| compound | case | functional | remark | result |
|---|---|---|---|---|
| Ru(0001) (clean surface) | reaction [C4H7O]* + Ru(tmm)(CO)3 → [C4H7O]Ru(tmm)(CO)2* + CO (Ru(tmm)(CO)3 = tricarbonyl(trimethylenemethane)ruthenium) at a full inhibitor layer of butanal (bound by butanal → C4H7O* + ½ H2; 3.8 per nm²), 1.57 nm² supercell, gas pressure 10 Pa | transition-state theory on optB88-vdW//r2SCAN+rVV10 | not checked against measurements; from a constrained structure, not a true saddle; with estimated vibrations | log10(net TOF / s⁻¹) at 150 °C, without competing reactions -23.6; log10(net TOF / s⁻¹) at 250 °C, without competing reactions -19.3; log10(net TOF / s⁻¹) at 350 °C, without competing reactions -16.4 |
| amorphous Al<sub>2</sub>O<sub>3</sub> slab terminated by 7.2 F per nm² | reaction F* + MoOCl4 → MoOFCl4* (bound by one of its O in the place of that F), 1.11 nm² supercell, gas pressure 10 Pa | transition-state theory on rev-vdW-DF2//r2SCAN+rVV10 | this method missed its lab check on sticking probabilities; includes a rearrangement of the surface; one patch of a glass that a learned potential made; the product can fall back, so it assumes a further step that takes 1 s; the slab has a lower form; with estimated vibrations | log10(net TOF / s⁻¹) at 150 °C, without competing reactions -9.1; log10(net TOF / s⁻¹) at 250 °C, without competing reactions -10.1; log10(net TOF / s⁻¹) at 350 °C, without competing reactions -10.9; log10(net TOF / s⁻¹) at 450 °C, without competing reactions -11.4 |